Calculations on HfSnGeSi3N8 in Pm with PBEsol yield an energy of mixing from Sn2GeSi3N8 and Hf2GeSi3N8 in the Pm structure of -0.398 meV/atom.
With PBEsol, we obtain for Ce₄IrRuFe₂Si₄ in I4̄2m a density of 8.104 g/cm³, a mean distance to the nearest neighbour of 2.571 Å, a lattice constant a of 5.730 Å, a lattice constant c of 13.45 Å, a mean distance from Ru to its 4 nearest neighbours of 2.373 Å and a mean distance from Ir to its 4 nearest neighbours of 2.392 Å.
With PBE+D3(BJ), we obtain for a neutral Sn-on-Ti antisite defect (Sn_Ti) in TiSn₂Se₆ in P3̄m1 (relative to the pure elements, supercell of 36 atoms) a formation energy of 2.21 eV.
With PBEsol, we obtain for As replacing S (As_S) in spinel nickel cobalt sulphide (As doping level: 6.25%) a lattice constant a of 9.217 Å, a mean distance from the doped site to its 4 nearest neighbours of 2.337 Å and a change in volume per atom of 0.683 %.